Calculated properties

| Formula | Space group | System | Theory | Remark | Conduction band minimum below the vacuum level [eV] | experiment |
|---|---|---|---|---|---|---|
| Mg3P2 (magnesium phosphide) | P-3m1 | (11-20) slab, d_slab = 10.3 Å | DFT (r2SCAN) | - | 3.22 | - |
| 2H-germanium(10-10) | - | hydrogen-terminated film, 10.4 Å thick | WC | - | 3.45 | - |
| ZnBr2 (zinc bromide) | - | atomically thin sheet | MS2 | - | 3.36 | - |
| ZnCdMg2O4(11-20) | P3m1 | d_slab = 4.9 Å | r²SCAN+D4 | - | 3.43 | - |
| HfGeO4 (hafnium germanate) | I-4m2 | (100) slab, d_slab = 5.7 Å | DFT-PBEsol | - | 3.83 | - |
| Cd3Zn2S3Se2 | R3m | (11-20) surface, 6.1 Å film | SCAN | - | 3.84 | - |
| ordered In0.5Ga0.5Se | Pm | atomically thin sheet, 2L | HSE06@PBE | - | 4.09 | - |
| BAs (boron arsenide) | - | neutral antisite As on the B sublattice (As_B) in a sheet, cell size N_atoms = 32 | DFT-PBEsol | doubtful | 4.17 | - |
| GaTeCl | - | atomically thin sheet | HSE06@PBE | - | 3.94 | - |
| Cd2AsI(11-20) | R3m | d_slab = 4.5 Å | DFT-PBE | - | 3.16 | - |
| GaN | R-3m | (11-20) surface, 9.4 Å film | DFT (LDA) | - | 4.08 | GaN (P63mc): electron affinity 4.1 eV (n-type) |
| 2H β-gallium selenide | - | atomically thin sheet, 1 layer thick | r²SCAN+D4 | - | 3.58 | GaSe (phase not stated): electron affinity 3.35 eV |
| ordered W0.5Mo0.5S2 | C2/m | atomically thin sheet, 1 layer thick | r²SCAN+rVV10 | - | 4.10 | - |
| ZrPI | - | sheet | DFT-PBEsol | doubtful | 4.81 | - |
| PtSnSe4 | P2/m | atomically thin sheet, 2L | PBE+D3(BJ) | - | 4.64 | - |
| CdO (cadmium oxide) | F-43m | (110) slab, d_slab = 10.6 Å | hybrid DFT (HSE06) | - | 5.09 | - |
| ordered Mg0.4Zn0.6S(11-20) | R3m | d_slab = 7.7 Å | HSEsol | - | 3.03 | - |
| ordered Ga0.75Al0.25As(11-20) | P3m1 | d_slab = 8.0 Å | DFT (LDA) | - | 3.95 | - |
| GaBSb2(11-20) | R3m | d_slab = 4.1 Å | DFT-PBE | - | 4.12 | - |
| SnGe2S3(11-20) | P3m1 | d_slab = 7.7 Å | DFT-PBE | - | 3.80 | - |
| MoSeTe | - | atomically thin sheet | HSE06@PBE | doubtful | 3.18 | - |
| ordered Ga0.5Al0.5P(11-20) | P3m1 | d_slab = 7.7 Å | TPSS | - | 3.87 | - |
| ordered Cd0.25Mg0.75O(010) | Cm | d_slab = 5.1 Å | DFT-PBE | - | 3.52 | - |
| SnSSe | C2/m | atomically thin sheet, 3L | PBE+D3(BJ) | - | 5.28 | - |